rhombohedral ThPa2O7 [R-3m] | DFT (r2SCAN) | in-plane (ab) hole effective mass 3.0 m_0 | mh* along c 8.4 m_0
monoclinic C8H8Br2 [P2_1/c] | r²SCAN+rVV10 | hole effective mass along the b axis 1.8 m_0 | m*h (8° off [10−1]) 12 m_0
orthorhombic Y2BiIrO8 [Cmmm] | DFT (r2SCAN) | effective mass of holes in the a direction 3.2 m_0 | hole effective mass along the b axis 6.6 m_0 | mh* along c 37 m_0
monoclinic CsZnGaAs2 [C2/m] | r²SCAN+rVV10 | hole effective mass along the b axis 0.21 m_0 | hole mass 4° off the a-axis 3.9 m_0 | hole effective mass mh* at 4° from the (001) normal 12 m_0